{"compound": "Ge2AlTaO6", "system": "Cu substituting for Ge in a sheet, 1 in 6", "method": "TASK", "net spin moment of the cell [μB]": 1, "largest spin moment on one atom [μB]": 0.547}
{"compound": "perovskite ytterbium orthochromite", "experiment": "ordered moment = 2.8 μB (for Cr, 4.2 K)", "method": "DFT-PBEsol", "remark": "doubtful; 4f levels left out; 4f moments left out", "largest spin moment on one atom [μB]": 2.731}
{"compound": "rhombohedral Fe₂PtNi", "space_group": "R3̄m", "method": "DFT-PBEsol", "lowest optical phonon at the zone centre (negative if imaginary) [cm⁻¹]": 75.77}
{"compound": "cubic HfCoNiIn", "space_group": "F4̄3m", "method": "PBEsol+DMFT", "largest lasting moment of a d shell in the paramagnet [μB]": 0.628, "largest instantaneous moment of a d shell [μB]": 1.494}